Simulation summary

Calculations on ZnMnTeSe (space group R3m) with r2SCAN+rVV10 yield an electric field gradient (EFG) Vzz at zinc nuclei of 0.085 ×10²¹ V/m², an EFG asymmetry (Zn) of 0.20, an absolute value of the nuclear quadrupole coupling constant of zinc of 0.252 MHz, a position of the highest-frequency peak in the zinc NQR spectrum of 0.075 MHz, an electric field gradient (EFG) Vzz at manganese nuclei of 1.00 ×10²¹ V/m² and an EFG asymmetry (Mn) of 0.23. With r2SCAN+rVV10, we obtain for CsHoS2 (space group R-3m) an electric field gradient (EFG) Vzz at cesium nuclei of -18.5 ×10²¹ V/m², an EFG asymmetry (Cs) of 0.00, an absolute value of the nuclear quadrupole coupling constant of cesium of 1.53 MHz, a position of the highest-frequency peak in the cesium NQR spectrum of 0.328 MHz, an electric field gradient (EFG) Vzz at sulfur nuclei of -0.28 ×10²¹ V/m² and an EFG asymmetry (S) of 0.00. With r2SCAN+rVV10, we obtain for Ag3BiSe3 (space group R3c) an electric field gradient (EFG) Vzz at silver nuclei of -12.5 ×10²¹ V/m², an EFG asymmetry (Ag) of 0.68, an electric field gradient (EFG) Vzz at bismuth nuclei of -17.8 ×10²¹ V/m², an EFG asymmetry (Bi) of 0.00, an absolute value of the nuclear quadrupole coupling constant of bismuth of 181 MHz and a position of the highest-frequency peak in the bismuth NQR spectrum of 30.2 MHz. Calculations on Ca2HgF6 (space group Immm) with DFT-r2SCAN yield an electric field gradient (EFG) Vzz at calcium nuclei of -0.056 ×10²¹ V/m², an EFG asymmetry (Ca) of 0.81, an absolute value of the nuclear quadrupole coupling constant of calcium of 0.056 MHz and a position of the highest-frequency peak in the calcium NQR spectrum of 0.011 MHz. With DFT-r2SCAN, we obtain for LiMg2ScSe4 (space group P2/m) an electric field gradient (EFG) Vzz at lithium nuclei of 0.014 ×10²¹ V/m², an EFG asymmetry (Li) of 0.31, an absolute value of the nuclear quadrupole coupling constant of lithium of 0.014 MHz, a position of the highest-frequency peak in the lithium NQR spectrum of 0.007 MHz, an electric field gradient (EFG) Vzz at scandium nuclei of -1.54 ×10²¹ V/m² and an EFG asymmetry (Sc) of 0.05. Calculations on Zn3MnCr8Se16 (space group R3m) with DFT-r2SCAN yield an electric field gradient (EFG) Vzz at manganese nuclei of -0.112 ×10²¹ V/m², an EFG asymmetry (Mn) of 0.00, an absolute value of the nuclear quadrupole coupling constant of manganese of 0.896 MHz and a position of the highest-frequency peak in the manganese NQR spectrum of 0.269 MHz. Calculations on CrNb3(PO4)6 (space group R3) with r2SCAN+U yield an electric field gradient (EFG) Vzz at chromium nuclei of 0.012 ×10²¹ V/m², an EFG asymmetry (Cr) of 0.00, an absolute value of the nuclear quadrupole coupling constant of chromium of 0.044 MHz and a position of the highest-frequency peak in the chromium NQR spectrum of 0.022 MHz. With DFT-r2SCAN, we obtain for NbCrNi6 (space group Pmm2) an electric field gradient (EFG) Vzz at niobium nuclei of 2.07 ×10²¹ V/m², an EFG asymmetry (Nb) of 0.94, an absolute value of the nuclear quadrupole coupling constant of niobium of 16.0 MHz, a position of the highest-frequency peak in the niobium NQR spectrum of 2.47 MHz, an electric field gradient (EFG) Vzz at chromium nuclei of 1.43 ×10²¹ V/m² and an EFG asymmetry (Cr) of 0.04. Calculations on MnCu5 (space group Cmmm) with DFT-r2SCAN yield an electric field gradient (EFG) Vzz at manganese nuclei of -0.49 ×10²¹ V/m², an EFG asymmetry (Mn) of 0.52, an absolute value of the nuclear quadrupole coupling constant of manganese of 3.88 MHz and a position of the highest-frequency peak in the manganese NQR spectrum of 1.11 MHz. With DFT-r2SCAN, we obtain for La3YO6 (space group Ia-3) an electric field gradient (EFG) Vzz at lanthanum nuclei of -14.5 ×10²¹ V/m², an EFG asymmetry (La) of 0.96, an absolute value of the nuclear quadrupole coupling constant of lanthanum of 72.1 MHz, a position of the highest-frequency peak in the lanthanum NQR spectrum of 13.9 MHz, an electric field gradient (EFG) Vzz at yttrium nuclei of 11.5 ×10²¹ V/m² and an EFG asymmetry (Y) of 0.00. With r2SCAN+U+rVV10, we obtain for MnGeBr4 (space group C2/m) an electric field gradient (EFG) Vzz at manganese nuclei of 0.42 ×10²¹ V/m², an EFG asymmetry (Mn) of 0.28, an absolute value of the nuclear quadrupole coupling constant of manganese of 3.33 MHz, a position of the highest-frequency peak in the manganese NQR spectrum of 0.984 MHz, an electric field gradient (EFG) Vzz at germanium nuclei of 0.84 ×10²¹ V/m² and an EFG asymmetry (Ge) of 0.27. Calculations on LiY3S4 (space group Pm-3m) with DFT-r2SCAN yield an electric field gradient (EFG) Vzz at lithium nuclei of 0.00 ×10²¹ V/m², an electric field gradient (EFG) Vzz at yttrium nuclei of 0.49 ×10²¹ V/m² and an EFG asymmetry (Y) of 0.00. Calculations on TiTa6Mo2 (space group C2/m) with DFT-r2SCAN yield an electric field gradient (EFG) Vzz at titanium nuclei of 1.65 ×10²¹ V/m², an EFG asymmetry (Ti) of 0.64, an absolute value of the nuclear quadrupole coupling constant of titanium of 9.85 MHz, a position of the highest-frequency peak in the titanium NQR spectrum of 2.02 MHz, an electric field gradient (EFG) Vzz at molybdenum nuclei of -2.60 ×10²¹ V/m² and an EFG asymmetry (Mo) of 0.25. Calculations on CsAc(SeO3)2 (space group C2/c) with DFT-r2SCAN yield an electric field gradient (EFG) Vzz at selenium nuclei of -34.8 ×10²¹ V/m² and an EFG asymmetry (Se) of 0.19. Calculations on InIrBr6 (space group C2) with r2SCAN+rVV10 yield an electric field gradient (EFG) Vzz at indium nuclei of 3.13 ×10²¹ V/m², an EFG asymmetry (In) of 0.22, an absolute value of the nuclear quadrupole coupling constant of indium of 58.4 MHz and a position of the highest-frequency peak in the indium NQR spectrum of 9.70 MHz. With DFT-r2SCAN, we obtain for RuRh5 (space group Cmmm) an electric field gradient (EFG) Vzz at ruthenium nuclei of 0.41 ×10²¹ V/m², an EFG asymmetry (Ru) of 0.80, an absolute value of the nuclear quadrupole coupling constant of ruthenium of 4.52 MHz and a position of the highest-frequency peak in the ruthenium NQR spectrum of 1.24 MHz.